Simulation summary

BaSn3O4 (space group Cm) by DFT-LDA -> electron band mass 0.46 m₀
MgZnSn2O6 (space group R3, #146), under biaxial strain of +3.6% in the (0001) plane, other dimensions fixed by PBE+D3 -> electron band mass 0.18 m₀
Sr2TiHfO6 (space group I4/m, #87) by DFT (PBE) (remark: doubtful) -> electron band mass 0.83 m₀
Al4AsSb3 (space group R3m), +3% biaxial strain in the (0001) plane by DFT (PBE) (remark: doubtful: the gap is so narrow that the bands may be inverted) -> electron band mass 0.09 m₀
Na2MoO4 (sodium molybdate) (space group Fd-3m, #227), ε_[001] = +1%, uniaxial by DFT (PBEsol) (remark: doubtful) -> electron band mass 4.49 m₀
ordered Hf0.5Ti0.5O2 (space group P-421m, #113), under uniaxial strain of +1% in the [100] direction, other dimensions fixed by rev-vdW-DF2 (remark: doubtful) -> electron band mass 3.68 m₀
Rb3CsCl3I (space group Pm-3m, #221), under uniaxial strain of +2% in the [110] direction, other dimensions fixed by DFT (PBE) -> electron band mass 0.42 m₀
Ga2B2N3P (space group P3m1, #156) by DFT (PBEsol) -> electron band mass 0.28 m₀
GeSi5N8 (space group Pm), -1.5% biaxial strain in the (001) plane by DFT (PBEsol) (remark: doubtful) -> electron band mass 0.79 m₀
WMo3Te8 (space group Pmm2), +0.8% biaxial strain in the (010) plane by rev-vdW-DF2 (remark: doubtful) -> electron band mass 0.51 m₀
Mg3ZnSn2O8 (space group R-3m, #166) by DFT (PBEsol) -> electron band mass 0.24 m₀
ordered Ga0.5Al0.5Sb (space group P3m1, #156) by GLLB-SC -> electron band mass 0.12 m₀
In2GeHfO7 (space group Cm, #8) by r2SCAN meta-GGA -> electron band mass 0.38 m₀
Rb2ScAgCl6 (space group P4/mmm), +1% uniaxial strain along [110] by DFT (PBE) (remark: doubtful) -> electron band mass 3.37 m₀
H2ZnSO5 (space group P-1, #2) by r2SCAN meta-GGA -> electron band mass 0.49 m₀
K3InCl6 (space group Fm-3m, #225), at 1.5 gigapascals by DFT (PBEsol) -> electron band mass 0.46 m₀
Cd4S2SeTe (space group Cm, #8) by r2SCAN meta-GGA -> electron band mass 0.12 m₀
delafossite ScAgO2 (space group R-3m) by DFT (PBEsol) -> electron band mass 0.58 m₀
Ba3Sn2 (space group P43212) by PBE+D3(BJ) -> electron band mass 0.74 m₀
Al6PAs5 (space group Pm), -1.5% biaxial strain in the (001) plane by rSCAN -> electron band mass 0.31 m₀
LaYGa2O6 (space group R32, #155), at 15 gigapascals by DFT-LDA -> electron band mass 0.56 m₀
Ge2N2O (space group Cmc21, #36), ε_[001] = -1.5%, uniaxial by r2SCAN meta-GGA -> electron band mass 0.32 m₀
InAsO4 (indium arsenate) (space group P3121, #152) by mBJ -> electron band mass 0.52 m₀
ordered W0.75Mo0.25Se2 (space group Pmm2, #25), under uniaxial strain of +3% in the [010] direction, other dimensions fixed by GFN1-xTB (tight binding) -> electron band mass 0.75 m₀